Calculated properties

crystal  symmetry  method  incompressibility [GPa]  experiment
orthorhombic La$_2$MgO$_4$  No. 64  r²SCAN  129  -
orthorhombic ZrNbGe  No. 62  r²SCAN  155  -
cubic boron arsenide  -  r²SCAN+rVV10  143  bulk modulus 148 GPa (cubic)
triclinic Ta$_7$Nb$_8$C$_{16}$Po  No. 2  r²SCAN  301  -
rhombohedral Nb$_2$W$_5$  No. 166  r²SCAN  274  -
Pt7CdGe2  I4/mmm  r²SCAN  203  -
monoclinic Ta$_4$Sn  No. 12  r²SCAN  180  -
Sc3SbSe2  C2/c  r²SCAN+rVV10  82  -
Ca7MgZr12O32  Cm  r²SCAN  119  -
hexagonal La$_5$Ir$_{19}$P$_{12}$  No. 189  PBEsol  228  -
B2 YZn  No. 221  PBEsol  66  bulk modulus 62 GPa
tetragonal Ag$_2$CdGeSe$_4$  No. 82  r²SCAN  52  -
orthorhombic CuIrO$_4$  No. 65  r²SCAN  208  -
rhombohedral Sr$_4$CdO$_5$  No. 166  r²SCAN  102  -
rhombohedral Ca$_2$Ni$_3$Rh  No. 166  PBEsol  115  -
monoclinic TlYP$_2$Se$_6$  No. 4  r²SCAN  24  -